Formula  Space group  System  Theory  Remark  Calculated width of the largest electronic gap close to E_F [eV]
Mg₂ZnO₃  P3̄m1  neutral oxygen vacancy defect (next to 6 Mg), +1.2% biaxial strain in the (0001) plane (cubic {111}), 24-atom supercell  DFT-PBEsol  doubtful  1.187